free-standing (101) slab of polar orthorhombic (Pca21) HfO2 with 8 cation layers, polar axis along c, under -3% biaxial strain, 1 OH⁻ adsorbed on the positive surface and 1 H⁺ on the negative surface per 34 Å² cell / HSE06 on r2SCAN+rVV10 geometries (remark: not checked against measurements; sensitive to the arrangement of H; the k-mesh can miss a band edge) / depth of the bulk conduction band minimum below the vacuum level of the positive polar face 1.08 eV / E_vac − E_CBM(bulk) at the negative polar face 0.93 eV
freestanding (110)-oriented cubic Fm-3m ZrO2 thin film with a thickness of 3 cation layers, no adsorbates, symmetry imposed / r2SCAN+rVV10 (remark: not checked against measurements; keeps its phase only while its symmetry is held; the k-mesh can miss a band edge) / electron affinity measured from the bulk EC to the mean of the two surface vacuum levels 1.74 eV
free-standing (100) slab of polar orthorhombic (Pca21) Hf0.5Zr0.5O2 with 6 cation layers, polar c axis, alternating Hf and Zr planes, under -1.5% biaxial strain, clean surfaces / one-shot HSE06 on r2SCAN+rVV10 orbitals and geometries (remark: not checked against measurements; the k-mesh can miss a band edge) / depth of the bulk conduction band minimum below the vacuum level of the positive polar face 2.80 eV / E_vac − E_CBM(bulk) at the negative polar face 3.00 eV